r2SCAN on PBEsol geometries gives C atoms dispersed at random in the lattice interstices of Nb in Im-3m, #229 (6.0 for every 100 atomic sites of the perfect crystal) a rough proportion of the projected density of states (PDOS) at the Fermi energy due to niobium of 100 % and a rough proportion of the projected density of states (PDOS) at the Fermi energy due to carbon of 0.0 %.